{"formula": "H/Si(001)-(2×1) with ε∥ = −1.5%", "case": "reaction Sn (second layer) + Si (top layer) → Sn (top layer) + Si (second layer) (direct exchange between the top two layers; the two bonded atoms swap places directly, with no adatom or vacancy to help), 2.29 nm² surface cell", "xc": "transition-state theory on HSE06-D3(BJ)//r2SCAN+rVV10 with a ωB97M-V cluster correction", "remark": "not checked against measurements", "log10 of the rate constant of crossing the barrier in s⁻¹ (400 °C)": -11.0, "log10 of the rate constant of crossing the barrier in s⁻¹ (600 °C)": -5.3, "log10 of the rate constant of crossing the barrier in s⁻¹ (800 °C)": -1.7, "log10 of the rate constant of crossing the barrier in s⁻¹ (1000 °C)": 0.8}
{"formula": "non-crystalline InGaZnO4 formed by cooling at 3 kelvin per picosecond", "case": "Zn atom (bonded to 4 O; 2.41 Å from the defect) at interstitial H (charge +1; as a hydroxyl; nearest metals Zn at 2.4 Å, In at 2.6 Å, In at 2.7 Å, Zn at 2.9 Å and Zn at 3.0 Å)", "xc": "r2SCAN", "remark": "not checked against measurements; a learned potential made the glass; without the cell's charged background, about 0.2 eV higher per unit of positive charge; with the core hole its sign may differ", "initial-state Zn 1s binding-energy shift (relative to its element's mean in the defect-free film) [eV]": 0.18, "initial-state Zn 1s binding-energy shift (relative to the same atom without the defect) [eV]": 0.21}
{"formula": "NaTaO3 (perovskite)", "case": "(001) film at -3% biaxial strain, space group Pna21", "xc": "r2SCAN+rVV10", "remark": "not checked against measurements", "strain energy relative to the stress-free cell [meV per formula unit]": 114.8, "mean in-plane stress (positive if tensile) [GPa]": -10.9}
{"formula": "a-Al2O3 (7.2 OH/nm²)", "case": "reaction Mo(cht)(CO)3 → Mo(cht)(CO)2* + CO (Mo(cht)(CO)3 = tricarbonyl(cycloheptatriene)molybdenum) at a full inhibitor layer of (dimethylamino)trimethylsilane (bound by SiMe3(NMe2) + H* → SiC3H9* + C2H7N; 2.7 per nm²), 1.11 nm² supercell", "xc": "r2SCAN+rVV10", "remark": "a spectator ligand has slipped on or left its metal; one patch of a glass that a learned potential made; the slab has a lower form", "reacting Mo-O distance at the transition state [Å]": 2.55, "reacting Mo-C distance at the transition state [Å]": 3.02}
{"formula": "pristine copper (111) substrate", "case": "Cl atom (bonded to Mo, and to Cu of the surface; one of 2 alike) of intact adsorbed MoOCl4, adsorbed at an areal density of 1.14/nm²", "xc": "PBEsol ΔSCF on r2SCAN+rVV10 geometries", "remark": "not checked against measurements; at best metastable, as a reacted form is lower", "core-level Cl 2p3/2 binding-energy shift (relative to Cl bonded to Mo in gaseous MoOCl4, after adding the adsorbate-free surface's work function) [eV]": -2.27}
{"formula": "a-In-Ga-O (cation ratio In:Ga = 3:1)", "case": "O atom (bonded to 1 In and 2 Ga at 1.85 to 2.03 Å), no defects, quench #4", "xc": "HSE06 on r2SCAN geometries", "remark": "such values missed their lab check; a learned potential made the glass", "quadrupole coupling C_Q of ¹⁷O [MHz]": 6.41}
{"formula": "adsorbed SiHCl3 on Mo(321)", "xc": "r2SCAN+rVV10//rev-vdW-DF2", "remark": "the same calculation in rev-vdW-DF2 missed its lab check on binding energies; some starts fell apart, so it may be short-lived", "harmonic free energy of adsorption at 10 Pa (200 °C) [eV]": 0.19, "harmonic free energy of adsorption at 10 Pa (300 °C) [eV]": 0.43, "harmonic free energy of adsorption at 10 Pa (400 °C) [eV]": 0.66}
{"formula": "H transfer to the surface, SiH3OC(CH3)(CHC(CH3)(O))* → SiH2OC(CH3)(CHC(CH3)(O))* + H*, on Pt(111)", "xc": "harmonic transition-state theory on rev-vdW-DF2", "remark": "this method missed its lab check on barriers; it probably has a faster way to split; the saddle is mainly another motion than the bond's breaking", "log10 of the backward rate constant in s⁻¹ (300 °C, per site at unit coverages)": -3.1, "log10 of the reaction probability per collision from the gas (300 °C)": 0.0}